Computed values

crystal & symmetry & case & expt. & functional & remark & E_surf [J m⁻²] \\
\hline
NbWCr2N2 & P4/nmm & (100) surface, 9.0 Å film & - & DFT (r2SCAN) & doubtful: it includes the strain energy of another functional's geometry & 3.3 \\
anatase-type ZrO2(100) & I4_1/amd & film thickness 10.1 Å & ZrO2 (amorphous): mean surface energy = 0.7 J/m² (surface enthalpy, derived from experimental data) & rigid-ion Morse (force field) & - & 2.1 \\
PtZnSn2 & P-3m1 & (10-10) surface, 7.6 Å film & - & DFT (PBE) & - & 0.7 \\
corundum-type In2O3 & R-3c & (0001) surface, 7.3 Å film & - & PBE+D3(BJ) & doubtful: it includes the strain energy of another functional's geometry & 1.4 \\
hexagonal BaAgAs(11-20) & P6_3/mmc & film thickness 4.6 Å & - & WC & - & 0.9 \\
YSc2N3 & I4/mmm & (110) surface, 9.3 Å film & - & DFT (PBE) & doubtful: it includes the strain energy of another functional's geometry & 0.9 \\
rhombohedral ordered Cs0.5Na0.5Cl(11-20) & R-3m & film thickness 11.1 Å & - & DFT (PBE) & - & 0.1 \\
zinc-blende HfC(110) & - & film thickness 5.4 Å & HfC (phase not stated): mean surface energy = 1.825 J/m² (1773 K, multiphase equilibrium) & DFT (PBEsol) & doubtful: it includes the strain energy of another functional's geometry & 2.2 \\
tetragonal HfSi4C5(100) & I-4 & film thickness 3.5 Å & - & SevenNet-0 (machine-learned potential) & - & 2.2 \\
trigonal Gd2O2Se(11-20) & P-3m1 & film thickness 5.8 Å & - & MACE-MPA-0+D3(BJ) (machine-learned potential) & - & 1.5 \\
tetragonal Sr2MoRuO6(100) & I4/m & film thickness 11.2 Å & - & DFT (PBEsol) & doubtful: it includes the strain energy of another functional's geometry & 1.4 \\
hexagonal HfMoN2(11-20) & P-6m2 & film thickness 7.4 Å & - & DFT (r2SCAN) & doubtful: it includes the strain energy of another functional's geometry & 1.6 \\
CoAuIn4 & R-3m & (11-20) surface, 6.8 Å film & - & MACE-MPA-0 (machine-learned potential) & - & 0.7 \\
rhombohedral HfNb2VC4(11-20) & R3m & film thickness 4.7 Å & - & PET-MAD-S 1.6 (machine-learned potential) & - & 3.6 \\
marcasite-type RuSb2 & Pnnm & (010) surface, 6.7 Å film & - & DFT (PBEsol) & - & 1.3 \\
hexagonal InP(10-10) & P6_3/mmc & film thickness 13.4 Å & InP (F-43m): surface energy = 0.86 J/m² ((110) face, fracture surface energy) & DFT (PBE) & - & 0.6 \\